First-principles data

According to GGA-PBEsol, TaNbV<sub>2</sub>O<sub>10</sub> (Pm, #6) (remark: doubtful: it relaxed to a cell whose proportions differ from the given one's by over 8%) has a mixing energy relative to Ta<sub>3</sub>NbO<sub>10</sub> and NbV<sub>3</sub>O<sub>10</sub> in the Pm structure of 14.29 meV per atom.